DFT results

harmonic transition-state theory on RPBE//rev-vdW-DF2 run on decomposition of surface-bound IrH(PF3)4 to surface-bound Ir(PF3)4 and H on Ir(111) with 1.9 coadsorbed PF3 per nm², 1.61 nm² cell (remark: an adsorbed state may be short-lived; only a state on top of the layer, and a chemisorbed one may have been missed; no saddle, as the path falls straight to the products; may be too fast, as any rise to the separated fragments isn't counted; further bonds break past the saddle; the reactant is unbound in this method, so this means little) finished: base-10 logarithm of the forward reaction rate constant in s⁻¹ at 200 °C = -3.2, base-10 logarithm of the forward reaction rate constant in s⁻¹ at 300 °C = -0.7, base-10 logarithm of the forward reaction rate constant in s⁻¹ at 400 °C = 1.1